## Fm-3m NaCl(100) on R-3m NaErS2(10-14)
r2SCAN+rVV10 with HSE06 band edges results
remark: 4f levels left out
valence offset (film less substrate): -2.58 eV
conduction offset (film less substrate): 0.962 eV

## Ag (100)/KF (100) interface
r2SCAN+rVV10 results
remark: this method failed a lab check: work of separation
work of separation: 0.318 J/m²

## BeCa2N2 (I4/mmm)
G₀W₀@r2SCAN results
computed least direct gap by G0W0 with spin-orbit coupling: 2.47 eV
computed excess of the least direct gap over the band gap by G0W0 with spin-orbit coupling: 0.08 eV

## YNiAl (P-62m), partner: Mg(0001)
DFT (r2SCAN) results
work of adhesion to Mg(0001) by r2SCAN: 1.78 J/m²